First-principles data

Crystal & Symmetry & System & Method & Remark & Result \\
\hline
Y3Au2Ga & P4/mmm & (110) surface, 5.0 Å film & DFT-r2SCAN & - & D(E) averaged from about 0.2 eV below to about 0.2 eV above E$_F$ 1.252 states/eV per atom \\
Ba$_2$HfO$_6$Ta & Fm-3m & Rb dopant on a Ba site (RbBa), 1/8 substitution & PET-OMAD-S (machine-learned potential) & - & substitutional energy 0.6 eV \\
Li$_2$MnS$_4$Sc & P2/m & neutral Li on the Mn site (LiMn), simulation box of 32 atoms & r2SCAN+rVV10 & - & D(E) averaged from about 0.4 eV below to about 0.4 eV above E$_F$ 0.081 states/eV per atom; spin polarization around the Fermi energy 72.89 %; cell spin magnetic moment 10 μB; maximum spin magnetic moment on a single atom 3.824 μB \\
InAlS2 & I4/mcm & (100) surface, 11.7 Å film & DFT-HSE06 & - & calculated minimum direct band gap 0.611 eV \\
Ge$_{11}$SiSn$_4$ & P3m1 & neutral missing Ge atom (VGe) (site 6 of 11), simulation box of 48 atoms & HISS & - & D(E) averaged from about 0.4 eV below to about 0.4 eV above E$_F$ 0.126 states/eV per atom \\
In3Ga2N5 & Imm2 & neutral N vacancy (site 1 of 3), 30-atom cell, from the pure elements & DFT-r2SCAN & - & ΔE$_f$ 2.4 eV \\
Nb$_2$PdS$_6$ & C2/m & - & HSE06+D3(BJ) & - & D(E) averaged from about 0.4 eV below to about 0.4 eV above E$_F$ 0.077 states/eV per atom \\
Ge$_3$MoNb$_4$ (101) surface & I4/mcm & 9.0 Å thick film & HISS & - & calculated band gap 0.0 eV \\
Br$_5$CsMgRb$_2$ & Immm & - & MACE-MPA-0 (machine-learned potential) & - & ΔE$_f$ -1.8 eV/atom \\
HfS$_2$SeSn$_2$Te$_3$ & Cm & - & DFT (LDA) & doubtful: it includes the strain energy of another functional's geometry & energy of mixing ΔE$_{mix}$ (reference states: HfSn$_2$S$_2$Se$_4$ and HfSn$_2$S$_2$Te$_4$, both in space group Cm) -6.736 meV/atom \\
NTiZr$_2$ (11-20) surface & P6$_3$/mmc & 7.9 Å thick film & BEEF-vdW & - & D(E) averaged from about 0.2 eV below to about 0.2 eV above E$_F$ 1.032 states/eV per atom \\
AuCuGa$_2$Sc$_2$ & Pmc2$_1$ & - & PET-MAD-S 1.6 (machine-learned potential) & - & bulk modulus 95 GPa \\
Ag4Al3 & R3m & (11-20) surface, 5.8 Å film & DFT-r2SCAN & doubtful & D(E) averaged from about 0.2 eV below to about 0.2 eV above E$_F$ 0.248 states/eV per atom \\
Al$_6$MoTi & P4/mmm & neutral missing Ti atom (VTi), 32-atom supercell, elemental reference states & DFT-r2SCAN & - & ΔE$_f$ 3.1 eV \\
AlO$_6$Sr$_2$Ti & Fm-3m & - & v2-sregTM & - & D(E) averaged from about 0.4 eV below to about 0.4 eV above E$_F$ 0.460 states/eV per atom \\
CrGe$_2$ (001) surface & Pnma & 8.2 Å thick film & DFT-PBEsol & - & work function Φ 4.0 eV \\